Calculations on In substituting for Sn (6-fold site) in LaRh6Sn4 (P-6m2) (25% In) with r²SCAN yield a D(E) averaged from about 0.4 eV below to about 0.4 eV above EF of 0.523 states/eV per atom.
With N12, we obtain for Nb₂VWC₃ (R3m) a D(E) averaged from about 0.4 eV below to about 0.4 eV above EF of 0.429 states/eV per atom.